Computed values

AlSnGe2C3N (Pm); LDA; mixing energy relative to AlSn3C3N and AlGe3C3N in the Pm structure: 44.10 meV per atom